α-cristobalite SiO2(101) surface with 4.9 single silanol groups per nm², band of the torsion of OH bonded to Si (one mode per cell) at the reacting site after the step O-SiH3* + H2O → O-SiH2(OH)* + H2 (earlier: SiH3(NiPr2) binds at O-H and loses NiPr2 as HNiPr2), 1.6 nm² surface cell | rev-vdW-DF2 (remark: not checked against measurements; the product may have lower forms; less sure, as it couples to atoms that were held) | infrared band strength per cell for out-of-plane polarisation 63 km/mol